Computed values

formula	symmetry	functional	ε″ (interband, 3 eV)	ε″ (interband, 5 eV)
Au4Mg2YCa	#123	DFT-r2SCAN	4.2	4.9